compound; symmetry; method; result
AlNaFr2H6; No. 225; r2SCAN+SOC; "spin splitting of the valence band 0.00 meV; α (VB spin splitting) 0.00 eV Å; conduction band spin-splitting energy 0.00 meV; spin-splitting coefficient αCB 0.00 eV Å"
AlBiSr2O6; No. 87; r2SCAN+SOC; "spin splitting of the valence band 0.00 meV; α (VB spin splitting) 0.00 eV Å; conduction band spin-splitting energy 0.00 meV; spin-splitting coefficient αCB 0.00 eV Å"
PdCs2H2; No. 58; r2SCAN+SOC; "spin splitting of the valence band 0.00 meV; α (VB spin splitting) 0.00 eV Å; conduction band spin-splitting energy 0.00 meV; spin-splitting coefficient αCB 0.00 eV Å"
V3O10As; No. 115; r2SCAN+SOC; "spin splitting of the valence band 0.00 meV; conduction band spin-splitting energy 0.00 meV"